Computed values

SnMgN2(110) slab (I-42d), 8.5 Å thick / MS1 / ionization potential: 5.22 eV
Zn3Cd2Se2Te3(010) slab (Cm), 6.4 Å thick / N12-SX / ionization potential: 5.72 eV